Computed values

compound, symmetry, system, method, remark, result
wurtzite Al0.67Sc0.33N with Hf on 8.33% of the cation sites and C on 8.33% of the anion sites, -, "fully relaxed, single Al28Sc16Hf4C4N44 SQS", DFT (PBEsol), -, "ε11^S (static, ⊥ c) 10.93; static relative permittivity εr along c at constant strain 18.17"
"lone Co adatom on the Mn-alloyed Mo(110) surface, with Mn in 25% of top-layer sites", -, -, DFT (PBEsol), not checked against measurements; a lower route may have been missed; the added element's arrangement is assumed, lowest hopping diffusion barrier 0.631 eV
ionization equilibrium [Mn(C3H2O4)(H2O)4] + H2O ⇌ H⁺ + [Mn(C3H2O4)(OH)(H2O)4]⁻ in water, -, "ligand, in any protonation state: malonate", r2SCAN-D4/SMD//B3LYP-D4 with 12 explicit outer waters, the same calculation in ωB97M-V/SMD missed its lab check; the method's mean absolute error on like measurements is 2.6 log units, pK_a at 25 °C 9.7
amorphous indium-gallium oxide (1:5 In:Ga), -, "O atom (bonded to 1 In and 2 Ga; 3.09 Å from the defect) at an O vacancy holding one H (charge -1; as H on metal; the missing O was bonded to 1 In and 2 Ga; nearest metals In at 1.8 Å, Ga at 2.0 Å, Ga at 2.2 Å, Ga at 3.3 Å and Ga at 3.5 Å)", DFT (r2SCAN), "such values missed their lab check; a learned potential made the glass; metals trap two of the electrons, and in HSE06 such forms are almost never as stable as charge +1", ¹⁷O NMR quadrupolar coupling parameter C_Q 4.15 MHz; EFG asymmetry parameter η 0.86
amorphous indium-gallium oxide (1:2 In:Ga), -, "O atom (neighbours Ga at 1.89 Å (which has 5 O), In at 2.11 Å (5 O), In at 2.14 Å (5 O), In at 2.36 Å (6 O)), defect-free, melt-quenched sample 4, broadened by 1 eV, energy scale aligned to the experimental peak of ZnO", r2SCAN with a full core hole, not checked against measurements; a learned potential made the glass, "O K-edge absorption intensity at the top of peak 1 of 3 (as a cross section) 0.94 Mb; absolute height of the 2nd of 3 peaks in the oxygen K-edge absorption spectrum 0.83 Mb; σ_peak (O K-edge XAS, peak 3 of 3) 0.42 Mb"
amorphous In-Ga-Zn oxide (In:Ga:Zn = 10:1:1), -, "O atom (bonded to 4 In; 3.84 Å from the defect) at an O vacancy holding one H (charge -1; as H on metal; the missing O was bonded to 2 In and 1 Ga; nearest metals In at 1.6 Å, In at 2.1 Å, Ga at 2.4 Å, Zn at 3.6 Å and In at 3.9 Å)", LAK on r2SCAN geometries, "such values missed their lab check; a learned potential made the glass; it may ionize in a larger cell; metals trap two of the electrons, and in HSE06 such forms are almost never as stable as charge +1", ¹⁷O NMR quadrupolar coupling parameter C_Q 1.84 MHz
ordered Hf0.5Zr0.5O2, "Pc, monoclinic", "Si–C complex (Si_Hf–C_O), polar orthorhombic phase, Hf and Zr in alternate (001) planes, charge +2, on the O site with 2 Hf at 2.12 to 2.24 Å and 2 Zr at 2.15 to 2.26 Å, atom: C with 2 O at 1.45 to 1.50 Å, 1 Si at 1.87 Å and 2 Zr at 2.43 to 2.82 Å, part of the defect", r2SCAN ΔSCF, such values missed their lab check, "C 1s core-level binding energy shift relative to substitutional C on the O site in charge state -2 6.10 eV; initial-state term of ΔEB(C 1s) (reference: C on the O site, defect charge -2) 5.47 eV; core-hole screening contribution to the C 1s binding-energy shift with respect to substitutional C_O with charge -2 0.63 eV"
"bare cubic TaN(100), distorted", -, "C atom (bonded to 2 H, C and Zn, and to Ta of the surface; one of 2 alike) of intact adsorbed ZnEt2, coverage 0.65 per nm²", RPBE ΔSCF on r2SCAN+rVV10 geometries, "its lab check passed, but had no case like this; the thin slab distorts; the surface is metastable, as it has a lower form; the slab is probably too thin, so it may be 0.4 eV off", "C 1s core-level binding energy (CLBE, Fermi-level reference, aligned to one measured peak) 284.73 eV"
Cu2Al3, P-3m1, "free-standing 0.62 nm diameter [10-10] nanowire, 15 atoms per repeat, as Al9Cu6, 300 K, current along the wire", RPBE on rescaled r2SCAN geometries, "not checked against measurements; run without spin, though it may be magnetic", G_ball 3.39 G₀; area-normalized ballistic conductance 0.823 ×10¹⁵ S/m²; (G_bal/A)/(G_bal/A)_bulk 1.33; conductivity relative to bulk at the same constant relaxation time 0.498
Ge(100)-(2×1):Cl with one Cl on each dimer atom, -, "etch step (*Ge)2(*GeCl)GeCl + F(g) → (*Ge)2GeClF + *GeCl• (F• breaking the Ge-Ge dimer bond), A = 1.28 nm² per surface cell", rev-vdW-DF2//r2SCAN+rVV10, r2SCAN+rVV10 missed its lab check on barriers; a barrierless path may exist; a lower path may exist; any barrier to the etchant's arrival is left out; its electronic state is in doubt; semilocal DFT tends to lower or remove radicals' barriers; the saddle covers only a later part of the step, activation barrier relative to the initial state 0.28 eV; transition-state energy relative to the separated reactants -3.08 eV
amorphous In-Ga oxide (In:Ga = 2:1), -, "In atom (bonded to 7 O; to 6 O without the defect; 3.81 Å from the defect) at interstitial H (charge +1; as a hydroxyl; nearest metals Ga at 2.5 Å, In at 2.7 Å, In at 2.8 Å, Ga at 3.1 Å and In at 3.1 Å)", DFT (r2SCAN), "such values missed their lab check, which had only other elements; a learned potential made the glass; includes a lasting rearrangement of the glass", ¹¹⁵In quadrupolar coupling constant C_Q 147 MHz; EFG asymmetry parameter η 0.23
near-surface diffusion of N deeper into Co/Si-terminated CoSi(100), -, "N areal density 1.3 nm⁻², initial state: most stable surface site, final state: most stable subsurface site no deeper than 2.15 Å", r2SCAN+rVV10 + harmonic transition-state theory on rescaled rev-vdW-DF2 geometries and vibrations, not checked against measurements; the slab may have a lower magnetic state, decimal logarithm of the rate constant k in reciprocal seconds at 200 °C -13.8; decimal logarithm of the rate constant k in reciprocal seconds at 300 °C -9.2; decimal logarithm of the rate constant k in reciprocal seconds at 400 °C -5.9
reaction Al(hfac)I* → Al(hfac)* + I* on Al/Cu-terminated θ-CuAl2(101), -, hfac: hexafluoroacetylacetonate, rev-vdW-DF2, this method puts whole depositions too far uphill, ΔrE for separately adsorbed species 0.13 eV
amorphous indium-zinc oxide (1:5 In:Zn), -, "O atom (bonded to 1 In and 3 Zn at 1.96 to 2.12 Å), defect-free, melt-quenched sample 5", HSE06 on r2SCAN geometries, such values missed their lab check; a learned potential made the glass, ¹⁷O NMR quadrupolar coupling parameter C_Q 2.05 MHz
reaction NiCp(NO)* → Ni(cyclo[CCHCHCHCH])(NO)* + H* on Al/Ni-terminated NiAl(110) precovered with 3.0 (Cp) per nm², -, lateral cell area: 1.64 nm², r2SCAN+rVV10//rev-vdW-DF2, the same calculation in rev-vdW-DF2 missed its lab check on clean surfaces' barriers; the clean surface's cell may differ in width, "ΔEa,app (covered − clean), with gas-phase reference states 0.93 eV"
NiSi2, "Fm-3m, cubic", "vacancy-mediated migration of Y, substitutional on the Ni site, paired with V_Ni", DFT (r2SCAN), in the lowest pair an atom of Si has filled the Ni vacancy and left its own site empty, "Q_Bader(Y), lowest-energy state 1.51 e; magnetic moment of the yttrium atom in the minimum-energy configuration 0 Bohr magnetons; defect relaxation volume in the ground state 17.2 Å³; shortest Y-Si distance in the lowest-energy state 2.63 Å; shortest Y-Ni distance in the lowest-energy state 2.86 Å"
amorphous Al2O3 on amorphous InGaZn4O7, -, O atom (bonded to 3 Al at 1.73 to 2.00 Å; 2.4 Å from the defect's centre; 2.1 Å into the amorphous Al2O3 from the interface) at Zn on Al's site (charge -1; 0.2 Å into the amorphous InGaZn4O7 from the interface) in a stack, PBEsol ΔSCF on HSE06 geometries, atoms' shifts narrowly missed their lab check; one small model of the interface, "O 1s BE shift (reference: mean peak position inside the amorphous Al2O3, defect absent) -1.09 eV; O 1s core-level shift in the initial-state approximation, relative to the average for atoms inside the amorphous Al2O3 in the absence of the defect -0.87 eV; core-hole screening part of the oxygen 1s XPS peak shift from the mean position inside the defect-free amorphous Al2O3 layer -0.22 eV"
InGaZnO4 (R3m) with Re on 11.1% of the Zn sites (1.4×10²¹ cm⁻³), -, "crystal with Ga and Zn in separate layers, periodic array of neutral dopants, at the undoped r2SCAN lattice, site symmetry 1, no spin-orbit coupling", HSE06 on r2SCAN geometries, "this method missed its lab check; another form is close in energy, and other methods may prefer it", theoretical doping-induced band gap change between the host-like band edges 0.058 eV
N substituting for O near the interface of Al2SiO5 on GaN(0001), -, "0.8 Å inside the amorphous Al2SiO5 from interface 1, where it meets the Ga face (0001) of GaN, site with bonds to 2 Al and 1 Ga", DFT (r2SCAN), one site in one model; a metastable level in HSE06; the glass itself may hold the carrier; not converged with the cell's size; the same calculation in HSE06 missed its lab check, +1/0 trap level above the GaN valence band edge 0.16 eV
bare wurtzite ZnO(10-10), -, "F atom (bonded to 2 Zn of the surface) of the adsorbed product of the step WF6 → WF5* + F*, coverage 0.75 per nm²", HSE06 ΔSCF on r2SCAN+rVV10 geometries, "its lab check passed, but had no case like this; the product may have lower forms", "F 1s BE (vs. E_vac of the adsorbate-free surface, one-point calibration to experiment) 688.87 eV"
"CaTiO3 (perovskite, 8 f.u.) with 1 Ga-for-Ti and 1 Ta-for-Ti substitutions", -, "lowest-energy configuration found, zero stress, space group P1, pseudocubic axes a ≤ b ≤ c, single-domain response at 0 K and constant strain", r2SCAN+rVV10 with PBEsol's Born charges and ε∞, "this method missed its lab check; functionals disagree over twofold along one direction; the cell is polar, so this may be a frozen ferroelectric's response; r2SCAN+rVV10 overestimates undoped CaTiO3's permittivity", lowest principal static k-value 88.5; median eigenvalue of the static permittivity tensor εs 112; maximum static dielectric eigenvalue ε_max 359
a free-standing (-111) film of 6 cation layers cut from monoclinic (P21/c) HfO2, -, "with 2 H2O taken up on each face, doped with 2 N for O and 1 O vacancy per 44 Å² cell, dopants in the middle layers", r2SCAN on r2SCAN+rVV10 geometries, not checked against measurements; sensitive to the arrangement of H, absolute change on doping in the vacuum-level difference between the two faces 0.31 eV
monoclinic ZrO2, "P21/c, monoclinic", "vacancy–La complex (V_O–La_Zr), charge 0, spin 1/2, on the O site with 3 Zr at a mean 2.09 Å, about C1 symmetry, nucleus: Zr with 7 O at 2.04 to 2.29 Å, 3.46 Å from the atom with the most spin", r2SCAN on HSE06 geometries, "hardly checked against measurements for such a metal; the orbital term is left out, and may be large; the isotropic part lacks core polarization; in a test radical the isotropic part was over 25% off the all-electron value", "b(⁹¹Zr) (axial hf coupling, A∥ = a + 2b) -0.68 MHz"
InAlP2, P-4m2, I on P's site, hybrid DFT (HSE06), -, maximum stable charge state 2 e; lowest stable net charge 0.00 e